Simulation summary

Calculations on Mg4CuO5 (I4/mmm, tetragonal) with DFT-PBEsol yield a cell volume per atom of 9.3 Å3/atom.